1. orthorhombic As2OSi2 (Cmc2_1), (100)-plane biaxial strain: -1.5%: PBEsol hole mass (harmonic mean over directions) 0.554 m_e, energy relative to the unstrained cell 1.663 meV/atom, mean in-plane stress, positive in tension -0.831 GPa